Calculated properties

Compound  Space group  System  Theory  Remark  Result
rhombohedral perovskite AlLaO3  -  H_{i}–Ca_{La} pair, energetically preferred configuration in each charge state  HSE06 hybrid DFT  rough, as the host's stress is far from linear; the pair may not be bound; not checked against measurements  shift per unit pressure of the (0/-2) defect level measured from the valence band edge, ET − EV 12 meV/GPa; shift per unit pressure of the (0/-2) trap depth measured from the conduction band edge, EC − ET -21 meV/GPa
β-SiC  -  Ru_{Si}, 3C polytype, charge +1, spin 1/2, about D2d symmetry, nucleus: Si with 4 C at 1.88 to 1.89 Å, 5.35 Å from the atom with the most spin, mean of 4 alike  HSE06 hybrid DFT  the isotropic part lacks core polarization  A_iso(²⁹Si) -1.07 MHz; A_dip(²⁹Si) (A∥ = A_iso + 2A_dip) -0.26 MHz
amorphous Al2O3 layer on the SnO(001) substrate  -  Al atom (bonded to 4 O at 1.87 to 1.94 Å and 1 Sn at 2.66 Å; 1.3 Å from the defect's centre; 0.6 Å into the amorphous Al2O3 from the interface) at a regular Sn-Al bond with added H (charge +1; 0.3 Å into the SnO from the interface) in a stack  r2SCAN ΔSCF on HSE06+D3(BJ) geometries  atoms' shifts narrowly missed their lab check; one small model of the interface; the passivant doesn't stay bonded at the defect; the named bond stays whole, and another breaks; the frozen core made Al's shifts 12% off in test molecules  defect-induced shift in the Al 2p binding energy of the same atom 0.53 eV
SiBr2* → SiBr* + Br* on the Sc/Si-terminated ScSi(010) surface (lattice constants c < a < b)  -  -  harmonic transition-state theory on RPBE//rev-vdW-DF2  an adsorbate has partly split; no saddle was found on the path  log10 of the site-normalized backward rate constant in s⁻¹ at unit coverages, 300 °C 1.4
the reaction MoO2(acac)2* + O* → MoO2(CH3C(O)CC(CH3)O)(acac)* + OH* on Mo(110) precovered with 4.6 O per nm²  -  1.75 nm² cell, acac: acetylacetonate  r2SCAN+rVV10//rev-vdW-DF2  the same calculation in rev-vdW-DF2 missed its lab check on clean surfaces' barriers; the clean surface's cell may differ in width  transition-state destabilization relative to the clean surface, both energies referenced to the gas (positive = less stable) 0.81 eV
vacant N site near the interface of SiO2 on both polar faces of GaN  -  3.2 Å into the GaN from interface 2 (N-face (000-1) GaN against SiO2), site bonded to 4 Ga  HSE06 hybrid DFT  one site in one model; a metastable level; this method missed its lab check; includes rebonding  vertical trap level above EV of GaN, charge state +1 → 0 3.80 eV; E_relax after vertical transition (+1 → 0) 0.76 eV; vertical trap level above EV of GaN, charge state 0 → +1 1.99 eV; E_relax after vertical transition (0 → +1) 1.05 eV; mass-weighted structural difference between the equilibrium geometries in charge states +1 and 0 6.3 amu^½ Å
ordered Hf0.5Zr0.5O2  Cmmm  Cd_{Hf}  HSE06 hybrid DFT  -  shortest Cd–O bond length, q = +2 2.11 Å; off-centre displacement of the Cd atom at charge +2 0.25 Å; shortest Cd–O bond length, q = +1 2.09 Å; off-centre displacement of the Cd atom at charge +1 0.45 Å; shortest Cd–O bond length, q = -2 2.20 Å; off-centre displacement of the Cd atom at charge -2 0.01 Å
wurtzite GaN  P63mc  Li on Ga's site next to interstitial F, charge -2, spin 1/2, about Cs symmetry, nucleus: Ga with 4 N at 1.95 to 1.97 Å, 2.66 Å from the atom with the most spin  PBEsol on HSE06 geometries  the isotropic part lacks core polarization  isotropic hyperfine parameter a(⁶⁹Ga) -17.6 MHz; Ga-69 dipolar hyperfine constant A_dip (A∥ = A_iso + 2A_dip) 1.08 MHz
a-In-Zn-O (cation ratio In:Zn = 1:2)  -  O atom (bonded to 2 In and 2 Zn; 3.47 Å from the defect) at an O vacancy (charge +2; the missing O was bonded to 2 In and 2 Zn; nearest metals Zn at 2.2 Å, In at 2.5 Å, Zn at 2.6 Å, In at 2.6 Å and Zn at 3.3 Å)  r2SCAN meta-GGA  not checked against measurements; a learned potential made the glass; without the cell's charged background, about 0.2 eV higher per unit of positive charge; with the core hole its sign may differ  O 1s binding energy shift in the initial-state approximation, relative to the O mean in the pristine film 0.28 eV; initial-state ΔBE(O 1s) vs. the same atom without the defect 0.22 eV
H-terminated Si0.5Ge0.5(100)-(2×1) with one H per dimer atom  -  etch step Cl2(g) → Cl (on the site's neighbour Ge) + Cl (on the site's own Si), with the surface's Si-Ge parted (the first reaction of Cl2 near the Si-Si back bond of (*Ge)(*GeH)(*Si)SiH), at a site with one Si that starts bonded to H at 1.49, Si at 2.36, Ge at 2.40 and Ge at 2.45 Å, 1.22 nm² cell  r2SCAN+rVV10  its k-points omit Γ, so the gap may be too wide; one random arrangement of the alloy  energy of the highest occupied state of the initial slab, referenced to vacuum -5.06 eV; energy of the lowest unoccupied state of the initial slab, referenced to vacuum -3.37 eV
a-Ga-Zn-O (cation ratio Ga:Zn = 2:1)  -  Zn atom (bonded to 4 O; 3.18 Å from the defect) at interstitial H (charge -1; as H on metal; nearest metals Zn at 1.6 Å, Ga at 1.8 Å, Ga at 2.9 Å, Zn at 3.1 Å and Zn at 3.2 Å)  LAK on r2SCAN geometries  such values missed their lab check; a learned potential made the glass; usually not the lowest form at this charge  C_Q(⁶⁷Zn) -25.8 MHz
reaction SiH4* + F* → SiH3* + HF* on Si-terminated MnP-type RhSi(011) (axes b < a < c) precovered with 10.1 F per nm²  -  surface cell area 1.58 nm²  harmonic transition-state theory on RPBE//rev-vdW-DF2  the surface itself rearranges; the layer rearranges into a lower form than its reference; an adsorbed state may be short-lived; it may split as it lands; the layer has a lower arrangement that the search missed; the barrier may be too high, as the path starts above the reactants' lowest state; may include a further rebuilding of the surface  lg(kf/s⁻¹) at 200 °C, site-normalised, unit coverages -15.9; lg(kf/s⁻¹) at 300 °C, site-normalised, unit coverages -10.8; lg(kf/s⁻¹) at 400 °C, site-normalised, unit coverages -7.3
OH⁻ attack on a Zr(OH)3-OZr(OH)3 cluster representing ZrO2 with Zr–O bond rupture in aqueous medium  -  explicit solvation by 2 extra waters, 1 molar etchant, hydrolytic mechanism  LC-ωPBE-D3(BJ)/SMD//B3LYP-D4  this method missed its lab check; the metal has fewer neighbors than in many solids, so may react far more easily than its film; the metal may hold too few waters; ωB97M-V's barriers on metals are below measured ones; forms with a further bridge, which can be much lower, were left out  overall free-energy barrier ΔG‡ (25 °C, largest climb from the reactants or any earlier minimum) 47.4 kJ mol⁻¹; common logarithm of the transition-state theory (TST) rate per bond per second in 1 molar etchant at 25 °C 4.5
bare Ge(100) p(2×2) surface with tilted dimers  -  C atom (bonded to H, N and C; C-N 1.34 Å, C-C 1.41 Å) of intact adsorbed pyrrole, coverage = 0.78/nm2  r2SCAN+rVV10  -  bonded C–H distance 1.08 Å; height relative to the topmost heavy atom of the surface before adsorption 1.3 Å
aqueous [Zr(H2PO4)2(H2O)6]²⁺  -  square antiprismatic, singlet, ligand bound by 2 phosphoryl O, protonated at phosphoryl O ×4; ligand, in any protonation state: phosphate  ωB97M-V/SMD//B3LYP-D4 with no outer waters  -  partial charge on Zr from IAO population analysis 1.83 e; avg. IAO charge on a bound H2PO4 ligand -0.51 e; average H2O ligand charge (IAO) 0.20 e; most positive H atomic charge (IAO) 0.450 e
near-interface oxygen vacancy in the Al2O3/As-terminated In0.5Ga0.5As(001) stack  -  5.2 Å into the amorphous Al2O3 from interface 1, the upper As-terminated (001) face of In0.5Ga0.5As against Al2O3, total charge 0, reaction: the O vacancy + H2 → 2 H on its cations  r2SCAN meta-GGA  one path at one site in one model; not checked against measurements  energy of the initial state with respect to the neutral site plus free H2 0.53 eV; apparent activation energy relative to the separated neutral site and gas-phase H2 0.94 eV; energy of the final state with respect to the neutral site plus free H2 -0.92 eV
interstitial O in amorphous In-Ga-Zn oxide (In:Ga:Zn = 4:1:1)  -  at a site where it rests at charge 0 as a peroxide ion, with O bonded to Zn at 2.01 Å, In at 2.21 Å, In at 2.65 Å, and O bonded to In at 2.20 Å, In at 2.26 Å  DD-PBE0  a learned potential made the glass; not checked against measurements, and a related check on crystals missed; one site in one model; includes a lasting rearrangement of the glass  (0/2-) charge transition level below the CBM 0.74 eV
Cp adsorbed on Co/Si-terminated CoSi(100) precovered with 15.4 Si per nm²  -  1.17 nm² cell  rev-vdW-DF2  this method missed its lab check on clean surfaces  formation energy with CH4(g) and H2(g) as reference states 4.49 eV; change in adsorption energy relative to the clean surface (positive = weaker binding) -0.30 eV
AlSb  F-43m  germanium on the aluminum sublattice at the Sb-core 30° Shockley partial dislocation, Burgers vector 1/6⟨112⟩, line along ⟨110⟩, glide plane (111), core structure: glide set, with its core atoms paired along the line, one defect per 17.5 Å of line  r2SCAN meta-GGA  -  distance between germanium and its closest atom in the bulk, charge +1 2.68 Å; Lowdin charge of Ge, bulk defect in charge state +1 -0.04 e
α-Al2O3  R-3c  interstitial Al, net spin 0 μB at charge -1 and 1 μB at charge -2, in a metastable form at charge -1  DD-r2SCAN  a lower electronic state was found; such values missed their lab check  E_abs for electron photoemission to the conduction band from q = -2 (vertical) 3.71 eV; vertical optical emission energy, defect to valence band, charge -2 before capture 6.44 eV
amorphous InGaZnO4  -  O atom (bonded to 3 In; 3.53 Å from the defect) at interstitial H (charge +1; as a hydroxyl; nearest metals Zn at 2.6 Å, In at 2.6 Å, Ga at 2.6 Å, In at 2.7 Å and Zn at 2.8 Å)  r2SCAN meta-GGA  such values missed their lab check; a learned potential made the glass; includes a lasting rearrangement of the glass  nuclear quadrupole coupling constant C_Q of ¹⁷O 2.81 MHz; EFG tensor asymmetry 0.68
α-quartz SiO2  P3_221  Mg_{Si}–B_{Si} pair, charge -1, atom: Mg with 4 O at 1.83 to 2.03 Å, part of the defect  HSE06 ΔSCF on r2SCAN geometries  such values missed their lab check, which had only other elements; the frozen core may make Mg's shifts 10 to 20% too large  Mg 2p binding energy minus that of magnesium substituting for silicon in charge state -2 2.77 eV
amorphous mixed oxide of indium, gallium and zinc in the atomic proportions 10:1:1  -  O atom (of those within 4 Å) whose 1s level changes most at an O vacancy (charge +2)  LAK ΔSCF on r2SCAN geometries  not checked against measurements; a learned potential made the glass; without the cell's charged background, about 0.2 eV higher per unit of positive charge; some sites aren't minima in HSE06; some sites include a lasting rearrangement of the glass  average O 1s binding energy shift of 33 sites with respect to the O average in the defect-free film 0.30 eV; O 1s chemical shift with respect to the average O 1s binding energy in the defect-free film, lowest of 33 sites -1.03 eV; highest O 1s core-level shift among 33 sites, relative to the mean O 1s binding energy of the defect-free film 1.16 eV; avg. ΔBE(O 1s) (3 sites bonded to 2 In + 1 Ga + 1 Zn, vs. mean O BE of the defect-free film) 0.45 eV; O 1s BE shift vs. the defect-free film's O mean (average of the 6 sites with 3 In as bonded neighbors) 0.11 eV; ΔBE(O 1s) vs. the defect-free film's O mean, avg. of the 8 sites bonded to 3 In + 1 Zn 0.36 eV
GaSb-I  -  V_{Sb}–Be_{Ga} pair, energetically preferred configuration in each charge state  HSE06 hybrid DFT  a charge isn't stable at this strain; not checked against measurements  charge transition level ε(+2/0) relative to the VBM at -2% biaxial strain in the (001) plane, most favorable defect orientation -0.207 eV; defect level E(+2/0) − Ev in the most stable orientation, uniaxially stressed along [110] to -1% strain -0.037 eV